{"compound": "amorphous Si₃N₄ slab terminated by NH₂ (4.3 nm⁻²) and NH (4.3 nm⁻²)", "system": "C atom (in C11H20O2; bonded to 2 C and O) of reacted 2,2,6,6-tetramethyl-3,5-heptanedione (enol) (inserted into a surface Si-N bond), coverage 0.43 per nm²", "method": "r²SCAN ΔSCF on r²SCAN+rVV10 geometries", "remark": "its lab check passed, but had no case like this; one small patch, and a learned potential made the glass; the surface is metastable, as it has a lower form; other products may be lower", "core-level C 1s binding energy (from the vacuum level of the adsorbate-free surface, calibrated to one measured line) [eV]": 290.14}
{"compound": "α-cristobalite SiO2(101) with 2.4 OSiMe3 and 2.4 OH per nm²", "system": "C atom (in a molecule with no bond to the surface; bonded to 3 H and S) of intact adsorbed MeSO3H, coverage 0.61 per nm²", "method": "HSE06 ΔSCF on r²SCAN+rVV10 geometries", "remark": "its lab check passed, but had no case like this; one of several forms of this termination", "core-level C 1s binding energy (from the vacuum level of the adsorbate-free surface, calibrated to one measured line) [eV]": 290.97}
{"compound": "clean Pd(111) surface", "system": "C atom (bonded to 3 H and N; one of 6 alike) of intact adsorbed HfCp(NMe2)3, coverage 0.95 per nm²", "method": "RPBE ΔSCF on r²SCAN+rVV10 geometries", "remark": "its lab check passed, but had no case like this", "core-level C 1s binding energy (from the Fermi level, calibrated to one measured line) [eV]": 285.30}
{"compound": "clean AlN(101̄0)", "system": "C atom (in CH3; bonded to 3 H, and to Al of the surface) of reacted AlMe2(OiPr) (split into C4H10AlO (on Al and N) and CH3 (on Al)), coverage 0.59 per nm²", "method": "HSE06 ΔSCF on r²SCAN+rVV10 geometries", "remark": "its lab check passed, but had no case like this; other products may be lower", "core-level C 1s binding energy (from the vacuum level of the adsorbate-free surface, calibrated to one measured line) [eV]": 287.69}
{"compound": "hydroxyl-terminated α-Al₂O₃(0001) at a bridging OH coverage of 15.3 nm⁻²", "system": "C atom (bonded to 3 H and N; one of 2 alike) of intact adsorbed AlH3(NEtMe2), coverage 0.73 per nm²", "method": "r²SCAN ΔSCF on r²SCAN+rVV10 geometries", "remark": "its lab check passed, but had no case like this", "core-level C 1s binding energy (from the vacuum level of the adsorbate-free surface, calibrated to one measured line) [eV]": 290.76}
{"compound": "bare Mo(110)", "system": "C atom (bonded to H, 2 C and Pt, and to Mo of the surface) of intact adsorbed Pt(MeCp)Me3, coverage 0.89 per nm²", "method": "PBEsol ΔSCF on r²SCAN+rVV10 geometries", "remark": "its lab check passed, but had no case like this; partly dissociated, with a bond stretched by over 18%", "core-level C 1s binding energy (from the Fermi level, calibrated to one measured line) [eV]": 284.48}
{"compound": "clean RuAl(110)", "system": "C atom (bonded to 3 C and Ru; C-C 1.41 to 1.49 Å, C-Ru 2.28 Å) of intact adsorbed (2,4-dimethylpentadienyl)(ethylcyclopentadienyl)ruthenium, coverage 1.00 per nm²", "method": "r²SCAN ΔSCF on r²SCAN+rVV10 geometries", "remark": "its lab check passed, but had no case like this; partly dissociated, with a bond stretched by over 18%", "core-level C 1s binding energy (from the Fermi level, calibrated to one measured line) [eV]": 284.75}
{"compound": "hydroxylated wurtzite ZnO(0001) with a bridging OH density of 5.6 × 10¹⁴ cm⁻²", "system": "C atom (bonded to O and 2 C, and to O of the surface) of intact adsorbed hexafluoroacetylacetone (enol), coverage 0.92 per nm²", "method": "r²SCAN ΔSCF on r²SCAN+rVV10 geometries", "remark": "its lab check passed, but had no case like this; the slab has an unscreened polarization field; the slab's own field lowers the top's lines by roughly 0.2 eV against the substrate's; a bond of the surface opens", "core-level C 1s binding energy (from the vacuum level of the adsorbate-free surface, calibrated to one measured line) [eV]": 291.50}
{"compound": "clean Ru(0001) surface", "system": "C atom (bonded to 2 H, N and C; one of 8 alike) of intact adsorbed Hf(NEt2)4, coverage 0.63 per nm²", "method": "PBEsol ΔSCF on r²SCAN+rVV10 geometries", "remark": "its lab check passed, but had no case like this", "core-level C 1s binding energy (from the Fermi level, calibrated to one measured line) [eV]": 285.49}
{"compound": "hydroxylated m-HfO₂(1̄11) with 2.3 terminal OH, 2.3 bridging OH and 2.3 H₂O per nm²", "system": "C atom (in C2H5Zn; bonded to 2 H, C and Zn) of the adsorbed product of the step O-H* + ZnEt2 → O-ZnEt* + C2H6, coverage 0.76 per nm²", "method": "r²SCAN ΔSCF on r²SCAN+rVV10 geometries", "remark": "its lab check passed, but had no case like this; the product may have lower forms", "core-level C 1s binding energy (from the vacuum level of the adsorbate-free surface, calibrated to one measured line) [eV]": 288.53}
{"compound": "hydroxylated monoclinic ZrO2(-111), with 4.5 bridging OH per nm²", "system": "C atom (bonded to 2 H and 2 C) of intact adsorbed Si(nPr)(OMe)3, coverage 0.75 per nm²", "method": "HSE06 ΔSCF on r²SCAN+rVV10 geometries", "remark": "its lab check passed, but had no case like this; a bond of the surface opens", "core-level C 1s binding energy (from the vacuum level of the adsorbate-free surface, calibrated to one measured line) [eV]": 290.24}
{"compound": "clean Cu(111) surface", "system": "C atom (bonded to N and 3 C) of intact adsorbed tBuNHNH2, coverage 1.14 per nm²", "method": "PBEsol ΔSCF on r²SCAN+rVV10 geometries", "remark": "its lab check passed, but had no case like this; the hole is probably overscreened in this small cell", "core-level C 1s binding energy (from the Fermi level, calibrated to one measured line) [eV]": 286.90}
{"compound": "clean Rh(111) surface", "system": "C atom (bonded to 3 H and O; one of 4 alike) of intact adsorbed Ti(OMe)4, coverage 1.01 per nm²", "method": "PBEsol ΔSCF on r²SCAN+rVV10 geometries", "remark": "its lab check passed, but had no case like this", "core-level C 1s binding energy (from the Fermi level, calibrated to one measured line) [eV]": 285.34}
{"compound": "bare Si0.5Ge0.5(100), with buckled dimers (p(2×2))", "system": "C atom (bonded to 3 H and C; one of 2 alike) of intact adsorbed iPrOH, coverage 0.82 per nm²", "method": "PBEsol ΔSCF on r²SCAN+rVV10 geometries", "remark": "one random arrangement of the alloy", "core-level C 1s binding energy (from the vacuum level of the adsorbate-free surface, calibrated to one measured line) [eV]": 290.06}
{"compound": "clean diamond(100)-(2×1) surface with symmetric dimers", "system": "C atom (in C2H3O2; bonded to 3 H and C) of reacted acetic acid (split into C2H3O2 (on C) and H (on C)), coverage 0.99 per nm²", "method": "PBEsol ΔSCF on r²SCAN+rVV10 geometries", "remark": "other products may be lower", "core-level C 1s binding energy (from the vacuum level of the adsorbate-free surface, calibrated to one measured line) [eV]": 290.33, "core-level C 1s binding-energy shift (relative to the substrate's own line) [eV]": -0.73}
{"compound": "bare (100)-oriented silicon surface with asymmetric dimers in a primitive (2×2) pattern", "system": "C atom (bonded to 2 H, N and C; C-N 1.46 Å, C-C 1.53 Å; one of 2 alike) of intact adsorbed Hf(NEtMe)4, coverage 0.42 per nm²", "method": "PBEsol ΔSCF on r²SCAN+rVV10 geometries", "remark": "its lab check passed, but had no case like this", "core-level C 1s binding energy (from the vacuum level of the adsorbate-free surface, calibrated to one measured line) [eV]": 290.58}